{"formula": "atomic Cl on the Si-terminated PtSi(011) surface", "case": "axes b < a < c, 1.3 Cl atoms/nm², most stable site", "xc": "rev-vdW-DF2", "remark": "this method missed its lab check on pure metals", "binding energy of Cl with respect to gaseous HCl less half a H2 molecule, negative if exothermic [eV]": -1.54}